Computed values

| Compound | Space group | Case | Theory | Remark | Result |
|---|---|---|---|---|---|
| Nb3CN2 | P-6m2 | - | OFR2 | - | density of states N(E) averaged over approximately E_F ± 0.4 eV 0.411 states/eV per atom |
| La2Pd4AgSi3 | P-4m2 | antimony replacing silicon (4-fold site), site fraction 1/12 | GGA-PBEsol | - | density of states N(E) averaged over approximately E_F ± 0.4 eV 0.569 states/eV per atom |
| Mo2VSnS8 | P3m1 | neutral Mo vacancy (site 2 of 2), 36-atom cell | r²SCAN+rVV10 | - | density of states N(E) averaged over approximately E_F ± 0.4 eV 0.165 states/eV per atom; spin polarization around the Fermi energy -5.50 %; net spin magnetic moment per cell 3.052 μ_B; largest local magnetic moment (spin contribution) 1.060 μ_B |
| Mn4Pt2CuAg | C222 | - | GGA-PBEsol | not the ground state | density of states N(E) averaged over approximately E_F ± 0.4 eV 0.708 states/eV per atom; spin polarization around the Fermi energy -18.25 %; modulus of rigidity (Hill average) 60.36 GPa; modulus of elasticity (Hill average) 159.6 GPa; Γ-point frequency of the computational cell's topmost phonon branch 271.2 cm-1; largest local magnetic moment (spin contribution) 3.671 μ_B |
| Y2Ir3NiAl4 | P-4m2 | neutral Ni-on-Y antisite, 30-atom cell | HISS | - | density of states N(E) averaged over approximately E_F ± 0.4 eV 0.359 states/eV per atom |
| Ti3MoGa2 | P4/mmm | aluminum replacing gallium, site fraction 1/8 | r²SCAN+SOC | - | density of states N(E) averaged over approximately E_F ± 0.4 eV 0.636 states/eV per atom |
| L12 Pt3Al | - | bismuth replacing aluminum, site fraction 1/8 | GGA-PBEsol | - | density of states N(E) averaged over approximately E_F ± 0.4 eV 0.532 states/eV per atom |
| Hf6PdAs2 | P31m | neutral hafnium self-interstitial, calculated in a cell of 27 atoms | OFR2 | - | density of states N(E) averaged over approximately E_F ± 0.4 eV 0.674 states/eV per atom |
| TaNb4Si3 | C2/c | neutral niobium vacancy, calculated in a cell of 32 atoms | r²SCAN+SOC | - | density of states N(E) averaged over approximately E_F ± 0.4 eV 0.543 states/eV per atom |
| Ca2Ir3Si | R-3m | As substituting for Si, 1 in 4 | GGA-PBEsol | - | density of states N(E) averaged over approximately E_F ± 0.4 eV 0.656 states/eV per atom |
| Pd7SiAl8 | I4/mmm | closely spaced dopants | r²SCAN | - | density of states N(E) averaged over approximately E_F ± 0.4 eV 0.256 states/eV per atom |
| In4NPAs2 | P-42m | neutral indium vacancy, calculated in a cell of 32 atoms | r²SCAN+D3(BJ)-ATM | - | density of states N(E) averaged over approximately E_F ± 0.4 eV 0.333 states/eV per atom |
| ZrNb3C3 | R3m | neutral zirconium vacancy, calculated in a cell of 28 atoms | GGA-PBEsol | - | density of states N(E) averaged over approximately E_F ± 0.4 eV 0.524 states/eV per atom |
| Sc6IrAg5 | Immm | - | HSE | - | density of states N(E) averaged over approximately E_F ± 0.4 eV 0.561 states/eV per atom |
| Zr2Ti2VC5 | R-3m | neutral titanium vacancy, calculated in a cell of 40 atoms | r²SCAN | - | density of states N(E) averaged over approximately E_F ± 0.4 eV 0.268 states/eV per atom |
| Cu3Sn | P63/mmc | Ca substituting for Sn, 1 in 6 | r²SCAN | - | density of states N(E) averaged over approximately E_F ± 0.4 eV 0.280 states/eV per atom |
| TiVGe | I4/mmm | neutral titanium on the germanium site, calculated in a cell of 30 atoms | DFT-LDA | - | density of states N(E) averaged over approximately E_F ± 0.4 eV 0.737 states/eV per atom |
| MgLaZn | P31m | lithium replacing zinc (next to 6 La and 3 Mg), site fraction 1/9 | HSE | - | density of states N(E) averaged over approximately E_F ± 0.4 eV 0.726 states/eV per atom |
| Ag7Al3 | P1 | - | DFT-LDA | - | density of states N(E) averaged over approximately E_F ± 0.4 eV 0.262 states/eV per atom |
| Hf2Pt9Sb | P4/mmm | zirconium replacing hafnium, site fraction 1/4 | HSE | - | density of states N(E) averaged over approximately E_F ± 0.4 eV 0.260 states/eV per atom |
| U2Co2In | P4/mbm | - | r²SCAN | - | density of states N(E) averaged over approximately E_F ± 0.4 eV 1.913 states/eV per atom |
| YFeGe | I4/mmm | tin replacing germanium, site fraction 1/10 | GGA-PBEsol | - | density of states N(E) averaged over approximately E_F ± 0.4 eV 0.706 states/eV per atom; spin polarization around the Fermi energy -16.93 %; net spin magnetic moment per cell 2.378 μ_B; largest local magnetic moment (spin contribution) 0.407 μ_B |
| Au3AgBi2In2 | Pmmm | - | HISS | - | density of states N(E) averaged over approximately E_F ± 0.4 eV 0.324 states/eV per atom |
| La4Sn3 | I-43d | neutral interstitial carbon, calculated in a cell of 28 atoms | GGA-PBEsol | doubtful: the average over energy may be far from the value at the Fermi level itself, and can even change the other way | density of states N(E) averaged over approximately E_F ± 0.4 eV 0.665 states/eV per atom |